DFT results

Task: estimate the LDA result for MgAgSe2O6 [C2/m].
Answer: density of states within about 0.4 eV of the Fermi level 0.213 states/eV per atom